ordered Hf0.5Zr0.5O2 [Pc], N substitutional on O complexed with an Y substitutional on Hf, an ordered alloy, in its lowest form at each charge by HSE06 hybrid DFT (remark: the supercell may bias an open shell's anisotropy; not checked against measurements) → lowest eigenvalue of the elastic dipole tensor in charge state +3, with the Fermi level at the VBM (positive for lattice expansion) 14.6 eV, intermediate principal value of the elastic dipole tensor (positive = expansive) for charge state +3, Fermi level at the VBM 20.2 eV, highest principal component of the elastic dipole tensor, P_max (charge state +3, Fermi level at the valence band maximum, positive for expansion of the host) 24.4 eV
c-In2O3, Ga substitutional on In complexed with an In vacancy, in its lowest form at each charge by HSE06 hybrid DFT (remark: not checked against measurements) → lowest eigenvalue of the elastic dipole tensor in charge state -1, with the Fermi level at the VBM (positive for lattice expansion) -14.4 eV, intermediate principal value of the elastic dipole tensor (positive = expansive) for charge state -1, Fermi level at the VBM -6.6 eV, highest principal component of the elastic dipole tensor, P_max (charge state -1, Fermi level at the valence band maximum, positive for expansion of the host) -3.6 eV
4H-SiC, Cl substitutional on C complexed with a Mg substitutional on Si, in its lowest form at each charge by DD-r²SCAN (remark: not checked against measurements) → lowest eigenvalue of the elastic dipole tensor in charge state +1, with the Fermi level at the VBM (positive for lattice expansion) 16.8 eV, intermediate principal value of the elastic dipole tensor (positive = expansive) for charge state +1, Fermi level at the VBM 23.7 eV, highest principal component of the elastic dipole tensor, P_max (charge state +1, Fermi level at the valence band maximum, positive for expansion of the host) 27.1 eV
Si2N2O [Cmc21], Mo in an interstitial position, in the lowest form on its migration path by r2SCAN meta-GGA (remark: a rival form or path lies close; the supercell may bias an open shell's anisotropy; not checked against measurements) → lowest eigenvalue of the elastic dipole tensor in charge state +2, with the Fermi level at the VBM (positive for lattice expansion) -7.9 eV, intermediate principal value of the elastic dipole tensor (positive = expansive) for charge state +2, Fermi level at the VBM -2.3 eV, highest principal component of the elastic dipole tensor, P_max (charge state +2, Fermi level at the valence band maximum, positive for expansion of the host) 3.4 eV
monoclinic HfO2 [P21/c], Lu substitutional on Hf complexed with a W substitutional on Hf, in its lowest form at each charge by r2SCAN meta-GGA (remark: the supercell may bias an open shell's anisotropy; not checked against measurements) → algebraically smallest eigenvalue of P_ij, the elastic dipole tensor, in the 0 charge state (positive if the crystal expands) -0.3 eV, median of the three elastic dipole tensor eigenvalues for the defect with charge 0 (positive when the crystal tends to expand) 0.5 eV, maximum eigenvalue of the elastic dipole tensor P_ij for q = 0 (positive = expansive) 0.8 eV
GaN, Li substitutional on Ga complexed with a Zn substitutional on Ga, in its lowest form at each charge by DD-r²SCAN (remark: the pair may not be bound; not checked against measurements) → lowest eigenvalue of the elastic dipole tensor in charge state -2, with the Fermi level at the VBM (positive for lattice expansion) 3.0 eV, intermediate principal value of the elastic dipole tensor (positive = expansive) for charge state -2, Fermi level at the VBM 4.9 eV, highest principal component of the elastic dipole tensor, P_max (charge state -2, Fermi level at the valence band maximum, positive for expansion of the host) 8.8 eV
AlN, Mg substitutional on Al complexed with a Zn substitutional on Al, in its lowest form at each charge by HSE06 hybrid DFT (remark: not checked against measurements) → lowest eigenvalue of the elastic dipole tensor in charge state -1, with the Fermi level at the VBM (positive for lattice expansion) 1.5 eV, intermediate principal value of the elastic dipole tensor (positive = expansive) for charge state -1, Fermi level at the VBM 17.6 eV, highest principal component of the elastic dipole tensor, P_max (charge state -1, Fermi level at the valence band maximum, positive for expansion of the host) 17.9 eV
alpha-Al2O3 [R-3c], Hf substitutional on Al complexed with an O vacancy, in its lowest form at each charge by DD-r²SCAN (remark: the supercell may bias an open shell's anisotropy; not checked against measurements) → algebraically smallest eigenvalue of P_ij, the elastic dipole tensor, in the 0 charge state (positive if the crystal expands) 9.1 eV, median of the three elastic dipole tensor eigenvalues for the defect with charge 0 (positive when the crystal tends to expand) 12.7 eV, maximum eigenvalue of the elastic dipole tensor P_ij for q = 0 (positive = expansive) 17.6 eV
bixbyite Y2O3, Ge substitutional on Y complexed with a Hf substitutional on Y, in its lowest form at each charge by r2SCAN meta-GGA (remark: the supercell may bias an open shell's anisotropy; not checked against measurements) → lowest eigenvalue of the elastic dipole tensor in charge state -1, with the Fermi level at the VBM (positive for lattice expansion) -6.3 eV, intermediate principal value of the elastic dipole tensor (positive = expansive) for charge state -1, Fermi level at the VBM 2.3 eV, highest principal component of the elastic dipole tensor, P_max (charge state -1, Fermi level at the valence band maximum, positive for expansion of the host) 4.3 eV
rhombohedral perovskite LaAlO3, Si in an interstitial position, in the lowest form on its migration path by r2SCAN meta-GGA (remark: rough, as the host's stress is far from linear; depends on the cell's size; a rival form or path lies close; not checked against measurements) → lowest eigenvalue of the elastic dipole tensor in charge state +4, with the Fermi level at the VBM (positive for lattice expansion) 18.6 eV, intermediate principal value of the elastic dipole tensor (positive = expansive) for charge state +4, Fermi level at the VBM 28.2 eV, highest principal component of the elastic dipole tensor, P_max (charge state +4, Fermi level at the valence band maximum, positive for expansion of the host) 58.2 eV
AlAs, Mn substitutional on Al, in its lowest form at each charge by HSE06 hybrid DFT (remark: not checked against measurements) → algebraically smallest eigenvalue of P_ij, the elastic dipole tensor, in the 0 charge state (positive if the crystal expands) -2.2 eV, median of the three elastic dipole tensor eigenvalues for the defect with charge 0 (positive when the crystal tends to expand) 4.1 eV, maximum eigenvalue of the elastic dipole tensor P_ij for q = 0 (positive = expansive) 4.1 eV
monoclinic Ga2O3, Hf substitutional on Ga complexed with a Li substitutional on Ga, in its lowest form at each charge by HSEsol (remark: not checked against measurements) → lowest eigenvalue of the elastic dipole tensor in charge state -1, with the Fermi level at the VBM (positive for lattice expansion) 11.1 eV, intermediate principal value of the elastic dipole tensor (positive = expansive) for charge state -1, Fermi level at the VBM 11.4 eV, highest principal component of the elastic dipole tensor, P_max (charge state -1, Fermi level at the valence band maximum, positive for expansion of the host) 13.4 eV
rutile SnO2 [P42/mnm], N on O's site next to Nb on Sn's site, in its lowest form at each charge by DD-r²SCAN (remark: the pair may not be bound; the supercell may bias an open shell's anisotropy; not checked against measurements) → lowest eigenvalue of the elastic dipole tensor in charge state +1, with the Fermi level at the VBM (positive for lattice expansion) -0.6 eV, intermediate principal value of the elastic dipole tensor (positive = expansive) for charge state +1, Fermi level at the VBM 2.3 eV, highest principal component of the elastic dipole tensor, P_max (charge state +1, Fermi level at the valence band maximum, positive for expansion of the host) 2.3 eV
ZnO, Ag substitutional on Zn complexed with an O vacancy, in its lowest form at each charge by DD-r²SCAN (remark: not checked against measurements) → lowest eigenvalue of the elastic dipole tensor in charge state +2, with the Fermi level at the VBM (positive for lattice expansion) 11.4 eV, intermediate principal value of the elastic dipole tensor (positive = expansive) for charge state +2, Fermi level at the VBM 16.9 eV, highest principal component of the elastic dipole tensor, P_max (charge state +2, Fermi level at the valence band maximum, positive for expansion of the host) 22.1 eV
diamond-cubic Ge [Fd-3m], Hg on Ge's site, in its lowest form at each charge by r2SCAN meta-GGA → lowest eigenvalue of the elastic dipole tensor in charge state -1, with the Fermi level at the VBM (positive for lattice expansion) -0.3 eV, intermediate principal value of the elastic dipole tensor (positive = expansive) for charge state -1, Fermi level at the VBM 7.2 eV, highest principal component of the elastic dipole tensor, P_max (charge state -1, Fermi level at the valence band maximum, positive for expansion of the host) 7.2 eV
α-quartz GeO2 [P3121], Hf on Ge's site next to a vacancy of Ge, in its lowest form at each charge by HSE06 hybrid DFT (remark: not checked against measurements) → algebraically smallest eigenvalue of P_ij, the elastic dipole tensor, in the 0 charge state (positive if the crystal expands) -14.1 eV, median of the three elastic dipole tensor eigenvalues for the defect with charge 0 (positive when the crystal tends to expand) -1.8 eV, maximum eigenvalue of the elastic dipole tensor P_ij for q = 0 (positive = expansive) 6.2 eV
C [Fd-3m], S on C's site next to interstitial C, in its lowest form at each charge by r2SCAN meta-GGA → lowest eigenvalue of the elastic dipole tensor in charge state +2, with the Fermi level at the VBM (positive for lattice expansion) 27.1 eV, intermediate principal value of the elastic dipole tensor (positive = expansive) for charge state +2, Fermi level at the VBM 46.7 eV, highest principal component of the elastic dipole tensor, P_max (charge state +2, Fermi level at the valence band maximum, positive for expansion of the host) 70.3 eV
hafnon (HfSiO4), Ru in an interstitial position, in the lowest form on its migration path by r2SCAN meta-GGA (remark: the supercell may bias an open shell's anisotropy; not checked against measurements) → lowest eigenvalue of the elastic dipole tensor in charge state +1, with the Fermi level at the VBM (positive for lattice expansion) 7.7 eV, intermediate principal value of the elastic dipole tensor (positive = expansive) for charge state +1, Fermi level at the VBM 13.6 eV, highest principal component of the elastic dipole tensor, P_max (charge state +1, Fermi level at the valence band maximum, positive for expansion of the host) 18.2 eV
β-Si3N4 [P63/m], Al on Si's site next to C on Si's site, in its lowest form at each charge by DD-r²SCAN (remark: not checked against measurements) → lowest eigenvalue of the elastic dipole tensor in charge state -1, with the Fermi level at the VBM (positive for lattice expansion) -12.3 eV, intermediate principal value of the elastic dipole tensor (positive = expansive) for charge state -1, Fermi level at the VBM -9.7 eV, highest principal component of the elastic dipole tensor, P_max (charge state -1, Fermi level at the valence band maximum, positive for expansion of the host) -9.6 eV
CdTe, Cl substitutional on Te complexed with a Cd vacancy, in its lowest form at each charge by r2SCAN meta-GGA (remark: not checked against measurements) → lowest eigenvalue of the elastic dipole tensor in charge state -1, with the Fermi level at the VBM (positive for lattice expansion) -8.8 eV, intermediate principal value of the elastic dipole tensor (positive = expansive) for charge state -1, Fermi level at the VBM -8.8 eV, highest principal component of the elastic dipole tensor, P_max (charge state -1, Fermi level at the valence band maximum, positive for expansion of the host) -6.4 eV
diamond cubic Si [Fd-3m], S on Si's site next to Se on Si's site, in its lowest form at each charge by DD-r²SCAN → lowest eigenvalue of the elastic dipole tensor in charge state +1, with the Fermi level at the VBM (positive for lattice expansion) -0.8 eV, intermediate principal value of the elastic dipole tensor (positive = expansive) for charge state +1, Fermi level at the VBM -0.8 eV, highest principal component of the elastic dipole tensor, P_max (charge state +1, Fermi level at the valence band maximum, positive for expansion of the host) 10.9 eV
Ni, substitutional vanadium dopant complexed with a monovacancy, in the lowest form on its migration path by DFT (PBEsol) (remark: the same calculation in RPBE missed its lab check) → P_min, lowest principal value of the elastic dipole tensor P_ij (P > 0 for expansion) -4.8 eV, second-largest principal component of the elastic dipole tensor (positive if the defect expands the lattice) -3.4 eV, largest principal value of the elastic dipole tensor (positive for lattice expansion) -3.3 eV
A-type La2O3, F substitutional on O complexed with a Hf substitutional on La, in its lowest form at each charge by r2SCAN meta-GGA (remark: not checked against measurements) → lowest eigenvalue of the elastic dipole tensor in charge state +2, with the Fermi level at the VBM (positive for lattice expansion) -9.1 eV, intermediate principal value of the elastic dipole tensor (positive = expansive) for charge state +2, Fermi level at the VBM -6.7 eV, highest principal component of the elastic dipole tensor, P_max (charge state +2, Fermi level at the valence band maximum, positive for expansion of the host) -1.6 eV
Ag, substitutional Mn dopant complexed with a monovacancy, in the lowest form on its migration path by RPBE (remark: a rival form or path lies close; the same calculation in PBEsol missed its lab check) → P_min, lowest principal value of the elastic dipole tensor P_ij (P > 0 for expansion) -3.4 eV, second-largest principal component of the elastic dipole tensor (positive if the defect expands the lattice) -3.2 eV, largest principal value of the elastic dipole tensor (positive for lattice expansion) -3.2 eV
MgO, Li substitutional on Mg complexed with a Ti substitutional on Mg, in its lowest form at each charge by r2SCAN meta-GGA (remark: the supercell may bias an open shell's anisotropy; not checked against measurements) → algebraically smallest eigenvalue of P_ij, the elastic dipole tensor, in the 0 charge state (positive if the crystal expands) -0.8 eV, median of the three elastic dipole tensor eigenvalues for the defect with charge 0 (positive when the crystal tends to expand) 1.1 eV, maximum eigenvalue of the elastic dipole tensor P_ij for q = 0 (positive = expansive) 1.7 eV
GaP, Cr substitutional on Ga, in its lowest form at each charge by r2SCAN meta-GGA (remark: not checked against measurements) → lowest eigenvalue of the elastic dipole tensor in charge state -1, with the Fermi level at the VBM (positive for lattice expansion) -2.6 eV, intermediate principal value of the elastic dipole tensor (positive = expansive) for charge state -1, Fermi level at the VBM 2.6 eV, highest principal component of the elastic dipole tensor, P_max (charge state -1, Fermi level at the valence band maximum, positive for expansion of the host) 2.6 eV
InP, As substitutional on P complexed with a P vacancy, in the lowest form on its migration path by DFT (PBEsol) (remark: a rival form or path lies close; the same calculation in r2SCAN missed its lab check) → lowest eigenvalue of the elastic dipole tensor in charge state -1, with the Fermi level at the VBM (positive for lattice expansion) -12.7 eV, intermediate principal value of the elastic dipole tensor (positive = expansive) for charge state -1, Fermi level at the VBM -12.7 eV, highest principal component of the elastic dipole tensor, P_max (charge state -1, Fermi level at the valence band maximum, positive for expansion of the host) -2.7 eV
alpha-quartz SiO2, S substitutional on O complexed with an O vacancy, in its lowest form at each charge by r2SCAN meta-GGA (remark: not checked against measurements) → algebraically smallest eigenvalue of P_ij, the elastic dipole tensor, in the 0 charge state (positive if the crystal expands) -6.7 eV, median of the three elastic dipole tensor eigenvalues for the defect with charge 0 (positive when the crystal tends to expand) 3.4 eV, maximum eigenvalue of the elastic dipole tensor P_ij for q = 0 (positive = expansive) 11.0 eV
CuAu-I ordered In0.5Ga0.5As [P-4m2], S substitutional on As complexed with an In vacancy, an ordered alloy, in its lowest form at each charge by DD-r²SCAN (remark: not checked against measurements) → lowest eigenvalue of the elastic dipole tensor in charge state -2, with the Fermi level at the VBM (positive for lattice expansion) -13.8 eV, intermediate principal value of the elastic dipole tensor (positive = expansive) for charge state -2, Fermi level at the VBM -13.5 eV, highest principal component of the elastic dipole tensor, P_max (charge state -2, Fermi level at the valence band maximum, positive for expansion of the host) -5.5 eV
cubic BAs, P in an interstitial position, in the lowest form on its migration path by HSE06 hybrid DFT (remark: a rival form or path lies close; not checked against measurements) → lowest eigenvalue of the elastic dipole tensor in charge state +1, with the Fermi level at the VBM (positive for lattice expansion) 16.8 eV, intermediate principal value of the elastic dipole tensor (positive = expansive) for charge state +1, Fermi level at the VBM 17.9 eV, highest principal component of the elastic dipole tensor, P_max (charge state +1, Fermi level at the valence band maximum, positive for expansion of the host) 37.4 eV